hexagonal AcHgTl [P6₃mc, hexagonal] / DFT-PBEsol / ρ: 11.86 g/cm^3 / signed distance to the hull of all other phases (positive above): -24 meV per atom / DOS at the Fermi level: 0.10 per eV per atom
(100)-oriented orthorhombic AlMn₃V₂ surface [Cmmm, orthorhombic] / DFT-r2SCAN / specific surface energy: 2.13 J/m²
monoclinic AsSe₂ [P2₁, monoclinic] / rev-vdW-DF2 / ρ: 5.22 g/cm^3 / signed distance to the hull of all other phases (positive above): 37 meV per atom
wurtzite LaN [P6₃mc, hexagonal] / r²SCAN+rVV10 / shear modulus G: 20 GPa / E-modulus: 57 GPa
MgCdSi2P4 [I-4] / DFT-r2SCAN / e-ph coupling parameter for 0.1 doped holes per atom using the r²SCAN functional: 0.58 / ω_log (r2SCAN, 0.1 holes/atom): 18.7 meV / r2SCAN superconducting transition temperature from anisotropic theory with 0.1 holes per atom: 4.0 K / r2SCAN-calculated critical temperature for superconductivity at a hole doping level of 0.1 per atom: 3.7 K
tetragonal PPd₅Tl [P4/mmm, tetragonal] / DFT-r2SCAN / formation energy from the elements: -0.45 eV per atom
hexagonal HgNSc₂ [P6₃/mmc, hexagonal] / DFT-r2SCAN / volume per atom: 16.7 A^3/atom
monoclinic BaO₃Sn₂ [C2/c, monoclinic] / DFT-r2SCAN / compression modulus: 44 GPa
orthorhombic CaLiPd [Pnma, orthorhombic], compare: mixture / BEEF-vdW against the same mixture relaxed again / E(compound) − E(competing-phase mixture) in BEEF-vdW: -6 meV per atom
monoclinic AgGaTe₄Zn₂ [Cm, monoclinic] / r²SCAN+rVV10 / compression modulus: 48 GPa
tetragonal HfNbO₄ [I4₁md, tetragonal] / DFT-HSE06 / calculated direct band gap: 1.53 eV / bandgap calculated with spin–orbit coupling (SOC): 1.52 eV
orthorhombic AlNOZn [Pmc2₁, orthorhombic] / TASK / calculated band gap: 3.31 eV
monoclinic C₂V₅ [C2/c, monoclinic] / DFT-r2SCAN / compression modulus: 264 GPa
(321)-oriented cubic ClTl surface [Pm-3m, cubic] / DFT-r2SCAN / specific surface energy: 0.19 J/m²
monoclinic Cu₄Ni₃Zn [C2/m, monoclinic] / DFT-r2SCAN / degree of current spin polarization (negative when minority-spin dominated): 0.00 % / lowest plasma frequency ωp along any direction: 4.81 eV / maximum plasma frequency over all directions: 5.55 eV / product of bulk resistivity and electron mean free path: 8.9 10⁻¹⁶ Ω m² / resistivity × electron MFP, best axis: 7.2 10⁻¹⁶ Ω m² / resistivity scaling figure of merit ρ0 × λ (worst axis): 10.6 10⁻¹⁶ Ω m²
FePS [P21/c] / DFT-HSE06 / calculated direct band gap: 1.58 eV